Within r2SCAN, WRb2OCl5 [I4mm] (-0.75% uniaxial strain along [001]) (remark: without LO-TO splitting) is found to have an ω_max(Γ) of 970 cm^-1.
Within GFN1-xTB (tight binding), SnSi3 [Imm2] is found to have a volume per atom of 24.1 A^3/atom.
Zn2Mg3Te5 [I-4m2] (+0.75% uniaxial strain along [001]) was studied in HSE12s, where its theoretical E_g^dir equals 2.663 eV.
SrCa2Cl6 [P-62m] (on the lattice of Ca2SrBr6) was studied in HSE06 (remark: without LO-TO splitting), where its ω_max(Γ) equals 185 cm^-1.
Within r²SCAN+D3(BJ), WVS3Se [P3m1] (on the lattice of TaWS3Se) is found to have a DOS within ~0.2 eV of E_F of 0.168 states/eV per atom, a spin polarization near the Fermi level of -45.85 % and a largest atomic spin magnetic moment of 1.014 μ_B.
Li3Nb4 [P6/mmm] was studied in vdW-DF-cx (remark: doubtful), where its DOS within ~0.2 eV of E_F equals 1.072 states/eV per atom.
Cu2GeS2Te [Imm2] was studied in SevenNet-l3i5 (machine-learned potential), where its volume per atom equals 21.4 A^3/atom.
Cd4S3Se [I4/mmm] (-2% uniaxial strain along [100]) was studied in r2SCAN (remark: without LO-TO splitting), where its ω_max(Γ) equals 244 cm^-1.
AlGa2AsN2 [P3m1] was studied in AM05, where its DOS within ~0.2 eV of E_F equals 0.153 states/eV per atom.
IrKTe2 [P-3m1] was studied in r2SCAN (remark: without LO-TO splitting), where its ω_max(Γ) equals 180 cm^-1.
Within HISS, Au5Ti [Cmmm] is found to have a DOS within ~0.2 eV of E_F of 0.292 states/eV per atom, a spin polarization near the Fermi level of 3.04 % and a largest atomic spin magnetic moment of 1.004 μ_B.
Within mBEEF, CoPt2Ni2 [I4mm] is found to have a DOS within ~0.2 eV of E_F of 0.988 states/eV per atom, a spin polarization near the Fermi level of -66.40 % and a largest atomic spin magnetic moment of 2.096 μ_B.